Simulation summary

Within DFT-r2SCAN, Pt9AuGa2 (space group #123) is found to have a permittivity at 633 nm (ε1) of -5.5 and a permittivity at 633 nm (ε2) of 33.